When TiAl2Ge (space group Cmcm) is calculated with r2SCAN meta-GGA, the density is 4.52 g/cm³, the energy above competing phases is 161 meV/atom, the cohesive energy is 4.18 eV/atom and the states at Fermi level is 0.57 per eV per atom.
We ran HSE06 hybrid DFT on SrLaBiTe (space group F-43m) and found that its computed least direct gap is 0.71 eV and its computed band gap with spin-orbit coupling is 0.22 eV.